Task: estimate the PBE0 result for the complex formed by Al at the Hf position and Ta at the Hf position in hafnium(IV) oxide (Pca2_1, orthorhombic) (remark: the host may rearrange around Al_Hf(+1)).
Answer: binding energy Eb (Al_Hf (q = +1) + Ta_Hf (q = +1) → (Al_Hf-Ta_Hf) (q = +2), positive = bound) 0.15 eV